Ag (silver) [Fm-3m, cubic]
functional: GFN1-xTB (tight binding)
relative energy E_rel (reference: P63/mmc structure): -3.13 meV atom⁻¹

CuSe (copper(II) selenide) [P6_3/mmc, hexagonal], starting prototype: NiAs
functional: PBE+D3
remark: doubtful: it includes the strain energy of another functional's geometry
relative energy E_rel (reference: P63/mmc structure): -31.06 meV atom⁻¹